β-cobalt tetraborate (001), terminated by a half layer of O, with a half layer of B, a half layer of O and CoB2O3 beneath / r²SCAN+U / vertical relaxation of surface oxygen (negative towards the centre of the slab): 0.16 angstrom
hexagonal K3P (potassium phosphide) (P63/mmc, #194), (0001) surface, K-terminated, with KP beneath / r²SCAN+rVV10 / vertical relaxation of surface potassium (negative towards the centre of the slab): 0.03 angstrom
tetragonal BaAg2GeS4 (100) (I-42m, #121), terminated by 2 S, with BaAg2Ge beneath / r2SCAN / vertical relaxation of surface sulfur (negative towards the centre of the slab): 0.12 angstrom
tetragonal La2MgPd2 (110) (P4/mbm, #127), terminated by a half layer of Mg, with La beneath / r2SCAN / vertical relaxation of surface magnesium (negative towards the centre of the slab): -0.21 angstrom
orthorhombic K2CdPb (100) (Cmcm, #63), K-terminated, with CdPb beneath / r2SCAN / vertical relaxation of surface potassium (negative towards the centre of the slab): -0.09 angstrom
tetragonal Ca5Zn3 (001) (I4/mcm, #140), terminated by a half layer of Zn, with 2 Ca beneath / r2SCAN / vertical relaxation of surface zinc (negative towards the centre of the slab): -0.86 angstrom
orthorhombic Sc3Co2Si3 (010) (Cmcm, #63), terminated by 2 Sc, with 2 Si beneath / r2SCAN / vertical relaxation of surface scandium (negative towards the centre of the slab): -0.14 angstrom
orthorhombic Ni3PdSi4 (120) (Pmm2, #25), Ni3PdSi4-terminated, with Ni3PdSi4 beneath / r2SCAN / vertical relaxation of surface nickel (negative towards the centre of the slab): -0.08 angstrom / vertical relaxation of surface palladium (negative towards the centre of the slab): 0.02 angstrom
tetragonal ordered Zr2Ge0.5Si0.5 (100) (P4/mcc, #124), terminated by a half layer of Ge, with Zr beneath / r2SCAN / vertical relaxation of surface germanium (negative towards the centre of the slab): -0.14 angstrom
wurtzite-derived Mg2SbN3 (110), MgSbN2-terminated, with MgN beneath / r2SCAN / vertical relaxation of surface antimony (negative towards the centre of the slab): -0.18 angstrom / vertical relaxation of surface magnesium (negative towards the centre of the slab): -0.11 angstrom / vertical relaxation of surface nitrogen (negative towards the centre of the slab): -0.03 angstrom
monoclinic C4H5LiO2 (40-1) (C2/c, #15), terminated by H (out of H2C), with HC (out of H2C) and LiH2C2O beneath / r²SCAN+rVV10 / vertical relaxation of surface hydrogen (negative towards the centre of the slab): 0.08 angstrom
monoclinic Ti6N5 (10-1) (C2/m, #12), Ti-terminated, with Ti4N5 beneath / r2SCAN / vertical relaxation of surface titanium (negative towards the centre of the slab): -0.18 angstrom
trigonal V6C2N (10-10) (P-31m, #162), terminated by a half layer of V2N, with V2C beneath / r2SCAN / vertical relaxation of surface vanadium (negative towards the centre of the slab): -0.26 angstrom / vertical relaxation of surface nitrogen (negative towards the centre of the slab): -0.09 angstrom
orthorhombic CePtAl2 (001) (Cmcm, #63), Al-terminated, with CePt beneath / r2SCAN / vertical relaxation of surface aluminum (negative towards the centre of the slab): -0.16 angstrom
Cs4PbO3 (P21), (001) surface, ending in O over Cs / r²SCAN+rVV10 / vertical relaxation of surface oxygen (negative towards the centre of the slab): -0.30 angstrom
trirutile CrTa2O6 (110) (P42/mnm, #136), terminated by 3 O, with Cr2Ta4O6 beneath / r2SCAN / vertical relaxation of surface oxygen (negative towards the centre of the slab): -0.02 angstrom